DFT results

RPBE gives the Mo–vacancy pair moving on the Ir sublattice in fcc iridium (Fm-3m) (path: the lowest for long-range travel) an Em of 2.74 eV.